Computed values

PBEsol at r2SCAN's lattice predicts that a Ti_Si-P_C pair in 4H-SiC [#186] (4H, q = +1, point group C3v) has a mean distance from P to 3 Si neighbours (for the defect's P) of 2.168 Å.